Task: estimate the r²SCAN result for RuFeSi [P-62m].
Answer: magnetic moment per atom 1.16 μB/atom